DFT results

r2SCAN+rVV10 run on Co4PdSe8 (I-4m2), neutral Se vacancy (4-fold site), 26-atom cell finished: density of states within about 0.4 eV of the Fermi energy = 0.555 states/eV per atom